[r2SCAN meta-GGA] Co2NiAl3 (P3m1, No. 156), V_Al⁰ (next to 6 Al, 3 Co and 3 Ni), supercell of 54 atoms: density of states within about 0.4 eV of the Fermi energy = 0.588 states/eV per atom, spin polarization around the Fermi energy = -42.63 %, net spin magnetic moment per cell = 28.69 μ_B, highest spin moment of any atom = 1.952 μ_B
[revPBE0] rutile MgF2 (P42/mnm, No. 136), Bi_Mg, site fraction 1/8: computed maximum gap around the Fermi energy = 4.577 eV, computed HOMO-LUMO gap = 2.748 eV, net spin magnetic moment per cell = 1 μ_B; vs expt.: undoped MgF2 (P42/mnm): band gap = 12.0 eV